Calculated properties

At the r2SCAN level, the cubic Sc3Rh4In (2 1 1) surface in Im-3m, No. 229 shows a surface energy of 1.9 J/m2.

At the r²SCAN+rVV10 level, the rhombohedral Li7MgCu4Ge3Si (11-20) surface in R3m, No. 160 shows a surface energy of 1.1 J/m2.